Al₂Mo₅V in P4̄m2 was studied in DFT (PBEsol), where its DOS within ~0.2 eV of EF equals 0.344 states/eV per atom, its Hill-averaged shear modulus GH equals 127.3 GPa, its polycrystalline Young's modulus (Hill) equals 322.5 GPa, its C11 equals 447.8 GPa, its C12 equals 123.0 GPa and its C13 equals 125.4 GPa.
BeMg₃S₂SeTe in Cm (ε = +1.6% along [010], all other strain components zero) was studied in DD-r2SCANH+SOC, where its calculated direct gap Eg,dir equals 4.100 eV.